DFT results

| Formula | Space group | Theory | Remark | Energy of formation [eV per atom] |
|---|---|---|---|---|
| CoGaAl2 | Cmcm | r2SCAN+rVV10 | - | -0.23 |
| NiBa3N2O | #123 | LDA | doubtful: it includes the strain energy of another functional's geometry | -1.43 |
| Na4SeO5 | I4 | LDA | doubtful: it includes the strain energy of another functional's geometry | -1.63 |
| BiInAu2 | #47 | r2SCAN | - | -0.09 |